DFT results

| Formula | Symmetry | System | Theory | Remark | Result |
|---|---|---|---|---|---|
| tetragonal AgIn2PSe2 (100) | I-4m2, #119 | d_slab = 8.4 Å | MS1 | doubtful: the gap is so narrow that the bands may be crossed or inverted | calculated electronic band gap 0.04 eV |
| Ta5Nb7 | Cmmm | neutral Ta vacancy (site 1 of 3), 24-atom cell, Nb-rich | r²SCAN | - | formation energy E_f 3.08 eV |
| monoclinic Hf2PtAu (010) | P21/m, #11 | d_slab = 8.7 Å | LDA | - | calculated electronic band gap 0.00 eV |
| cubic V6IrAl | Pm-3, #200 | neutral vanadium-on-iridium antisite, relative to the pure elements, supercell of 32 atoms | HSE06 | doubtful: it includes the strain energy of another functional's geometry | formation energy E_f 2.48 eV |
| rhombohedral YGaSe2 | R-3m, #166 | V_Y^{0} defect, 28 atoms per supercell | r²SCAN | - | mean radial displacement of the defect's first coordination shell (positive outward) 0.216 Å; maximum displacement of a host atom from its unrelaxed position 0.344 Å |
| NbCoSi | P4/nmm | In substituting for Si, 1 in 8 | r²SCAN | - | substitutional energy 3.30 eV |
| tetragonal ZrVMoGa4 | I-4m2, #119 | - | HSE06 | - | enthalpy of formation -0.43 eV/atom |
| TiVAs | P4/nmm | - | MACE-MPA-0 (machine-learned potential) | doubtful: the cell is unstable against strain in DFT | compression modulus 138 GPa |
| Sr2CrNbO6 | C2/m | - | r²SCAN | not the ground state | max. atomic spin moment m_s 2.484 μ_B |
| tetragonal CrMnAl | I4mm, #107 | Fe_Cr defect, on 1 of 9 sublattice sites | HSE06 | - | substitutional energy 0.68 eV |
| tetragonal Nb5Se4 | I4/m, #87 | Au_Nb defect (12-fold site), on 1 of 15 sublattice sites | HSE06 | - | substitutional energy 1.39 eV |
| rhombohedral Na3LuCl6 | R-3, #148 | - | HSE06 | - | calculated minimum direct energy gap 6.873 eV |
| monoclinic Co10CuNi | Cm, #8 | - | MACE-MPA-0 (machine-learned potential) | - | compression modulus 193 GPa |
| trigonal NiAgCu2In2 | P3m1, #156 | - | r²SCAN | - | density of states within about 0.2 eV of the Fermi energy 0.292 states/eV per atom |
| tetragonal RhPt | P4/nmm, #129 | - | PBEsol+DMFT | - | calculated electronic band gap 0.00 eV |
| ScInZnSe3 | Cmcm | - | optPBE-vdW | - | hole effective mass (harmonic mean over directions) 0.847 m_0 |
| Cs2PSe5 | P-1 | Si substituting for P, 1 in 4 | r2SCAN+D3(BJ) | - | calculated largest eigenvalue gap in the neighborhood of the Fermi level 1.790 eV; calculated gap between the highest occupied and lowest unoccupied levels 0.000 eV |
| tetragonal La3ZnIn2 | P4/mmm, #123 | - | PBEsol | without LO-TO splitting | highest optical phonon frequency at Γ 119 cm-1 |
| BaCoS2O8 | C2/m | neutral O vacancy (site 3 of 3), 36-atom cell, from the pure elements | r²SCAN | - | formation energy E_f 3.19 eV |
| cubic BaIn2O4 | Fd-3m, #227 | V_Ba^{0} defect, relative to the pure elements, supercell of 28 atoms | MACE-MPA-0 (machine-learned potential) | - | formation energy E_f 7.07 eV |
| hexagonal Sr2Au2PAs | P-6m2, #187 | V_Au^{0} defect (next to 3 P), relative to the pure elements, supercell of 24 atoms | r²SCAN | - | formation energy E_f 0.86 eV |
| orthorhombic Fe4CoNi3B4 | Amm2, #38 | H_i^{0} defect, relative to the pure elements, supercell of 36 atoms | r²SCAN | - | formation energy E_f 0.48 eV |
| monoclinic Sn5HgSe6 | C2/m, #12 | V_Sn^{0} defect (site 1 of 3), relative to the pure elements, supercell of 36 atoms | HSE06 | doubtful: it includes the strain energy of another functional's geometry | formation energy E_f 0.47 eV |
| monoclinic Cu2HfS2Se (001) | C2/m, #12 | d_slab = 6.6 Å | HSE06 | - | valence band maximum below the vacuum level 4.95 eV |